LDA predicts that a nanosheet of TiSe2 has an electron work function of 5.53 eV. LDA gives a nanosheet of Au2Te2Se (cell parameters taken from Bi2Te2Se) an electron work function of 5.04 eV.